amorphous InGaZnO4 (cooled at 3 K/ps), O vacancy (charge +1; the missing O was bonded to 2 In and 1 Ga; nearest metals In at 2.0 Å, Ga at 2.0 Å, In at 2.1 Å, Ga at 3.3 Å and Zn at 3.5 Å) by HSE06 (remark: not checked against measurements; a learned potential made the glass; it may ionize in a larger cell) => energy relative to the mean of the two neighbouring charge states (positive if this form is never stable) 1.01 eV
amorphous HfO2 with 6.7 OH per nm², reaction Hf(NMe2)4 → HfC8H24N4(H)* (in which the surface's O-H bond parts, with what it took from the surface in brackets; Hf(NMe2)4 = tetrakis(dimethylamido)hafnium) at a full inhibitor layer of trichloro(propyl)silane (bound by Si(nPr)Cl3 + H* → SiC3H7Cl2* + HCl; 2.5 per nm²), 1.19 nm² cell, gas at 10 Pa by transition-state theory on optB88-vdW//r2SCAN+rVV10 (remark: not checked against measurements; one patch of a glass that a learned potential made; the product can fall back, so it assumes a further step that takes 1 s; with estimated vibrations) => log10 of the net rate per site in s⁻¹, ignoring competing reactions (150 °C) -11.3, log10 of the net rate per site in s⁻¹, ignoring competing reactions (250 °C) -13.1, log10 of the net rate per site in s⁻¹, ignoring competing reactions (350 °C) -14.4
α-cristobalite SiO2(101) with 4.9 single silanols per nm², band of the antisymmetric C-H stretch of CH3 bonded to Si (4 modes per cell) at the reacting site after the step O-H* + SiMe3Cl → O-SiMe2Cl* + CH4, 1.6 nm² cell by r2SCAN+rVV10 (remark: the product may have lower forms) => mean length of the stretching bonds 1.093 Å, Cartesian force constant between the bond's two atoms (along the bond) 30.4 eV/Å²
clean Ge(001)-(2×1) apart from the reaction site, reaction H* + Cl* → HCl(g) (recombinative desorption) at the two atoms of one dimer (Ge-H and Sn-Cl), surface cell area 2.56 nm² by RPBE//r2SCAN+rVV10 (remark: not checked against measurements; the reference surface relaxed to a lower form) => reaction energy (to the separated products) 1.14 eV, reaction energy (to the adsorbed products, before desorption) 1.24 eV, desorption energy of the gaseous product -0.10 eV
amorphous In-Ga-Zn-O (In:Ga:Zn = 3:1:2), O atom (bonded to 3 In and 1 Ga; 2.59 Å from the defect) at an O vacancy holding one H (charge -1; as H on metal; the missing O was bonded to 4 In; nearest metals In at 1.9 Å, In at 2.0 Å, In at 2.3 Å, In at 2.3 Å and Ga at 3.5 Å) by HSE06 on r2SCAN geometries (remark: such values missed their lab check; a learned potential made the glass; metals trap two of the electrons, and in HSE06 such forms are almost never as stable as charge +1) => quadrupole coupling C_Q of ¹⁷O -2.55 MHz
Ru (Fm-3m, No. 225), Be substituting for Ru at the (111) coherent twin boundary by r²SCAN (remark: this method missed its lab check; the reference site may not be converged) => change in the fault energy per 1% of sites (estimated for a dilute random solution) 0.8 mJ/m²
monoclinic HfO2(010) film with W(110) top and bottom electrodes and 5.6 × 10¹⁴ cm⁻² of extra oxygen, W atom (bonded to 2 O at 2.13 to 2.19 Å and 10 W at 2.64 to 3.25 Å; in the electrode's outer plane) in a stack by PBEsol ΔSCF on r2SCAN geometries (remark: atoms' shifts narrowly missed their lab check; one small model of the interface) => core-level W 4f7/2 binding energy (from the Fermi level, calibrated to one measured line) 31.29 eV, core-level W 4f binding-energy shift (relative to the mean line inside the electrode) 0.15 eV, initial-state part of the W 4f shift (relative to the mean line inside the electrode) 0.31 eV, final-state (screening) part of the W 4f shift (relative to the mean line inside the electrode) -0.16 eV
gas-phase dissociation AuCl(CNMe) → AuCl + CNMe, CNMe: methyl isocyanide by B2GP-PLYP-D3(BJ)//ωB97X-D3(BJ) (remark: not checked against measurements) => bond dissociation energy at 0 K 2.97 eV
otherwise H-saturated Si(110) surface, band of the Si-Si stretch of SiH3 bonded to Si (mixed with the motion of the slab's own bonds; one mode per cell) at the reacting site before the step SiH3* → SiH* + H2(g) (at two bonded surface atoms (Si-SiH3 and Si-H)), 1.3 nm² supercell by PBEsol (remark: less sure, as it couples to atoms that were held) => harmonic wavenumber 443 cm-1
clean (101)-oriented anatase-type TiO2 surface, surface O atom (bonded to 3 Ti, and to Hf of the adsorbate; 1.2 Å below the adsorbate-free surface's top heavy atom; one of 2 alike) beside the adsorbed product of the step HfCl3* → HfCl2* + Cl* (earlier: HfCl4 dissociates at its bond to Cl), adsorbed at an areal density of 0.86/nm² by HSE06 ΔSCF on r2SCAN+rVV10 geometries (remark: its lab check passed, but had no case like this; the product may have lower forms) => core-level O 1s binding energy (from the vacuum level of the adsorbate-free surface, calibrated to one measured line) 535.94 eV, core-level O 1s binding-energy shift (relative to the substrate's own line) 0.29 eV
β-Si3N4(0001) surface terminated with 6.0 OH nm⁻² and 6.0 NH nm⁻², tetrakis(dimethylamido)hafnium adsorbed on a full inhibitor layer of (dimethylamino)trimethylsilane (bound by SiMe3(NMe2) + H* → SiC3H9* + C2H7N; 2.0 per nm²), less one molecule per cell,, at a gas pressure of 10 Pa, in a 1.50 nm² simulation cell by transition-state theory on HSE06-D3(BJ)//r2SCAN+rVV10 (remark: not checked against measurements; the slab has a lower form; with estimated vibrations) => log10 of the equilibrium fractional coverage by the intact molecule, ignoring reactions (250 °C) -3.1
NH3(ads) on Cl-precovered Mo(110) with an Cl areal density of 8.9 × 10^14 cm⁻², 1.12 nm² surface supercell by rev-vdW-DF2 (remark: this method missed its lab check on clean surfaces; the layer rearranges into a higher form than its reference, and a lower one may exist) => adsorption energy (negative if bound) -0.35 eV, change in adsorption energy from the clean surface (positive if weaker) 0.77 eV
the reaction Nb(CH3)2Cl* → Nb(CH3)2* + Cl* on Si-terminated NbSi2(10-12) by optB88-vdW//rev-vdW-DF2 (remark: the same calculation in rev-vdW-DF2 missed its lab check; the surface itself rearranges) => activation barrier from the adsorbed reactant 0.70 eV
clean Co(0001), ordered monolayer of the amine C8H19N (R-NH2 → RNH2*, R = octyl), 4.76 molecules/nm², 1 per cell by r2SCAN+rVV10 on rev-vdW-DF2 geometries (remark: this kind of calculation missed its lab check; such changes were mostly too negative) => change in work function on coating -3.10 eV
ZnO, (F_O–Vac_Zn) defect complex, charge 0, spin 1/2, about C1 symmetry, nucleus: O with 3 Zn at 2.00 to 2.01 Å, with the most spin by r2SCAN on HSE06 geometries (remark: in a test radical the isotropic part was over 25% off the all-electron value) => isotropic ¹⁷O hyperfine coupling a -64.6 MHz, axial ¹⁷O hyperfine coupling b (A∥ = a + 2b) -78.0 MHz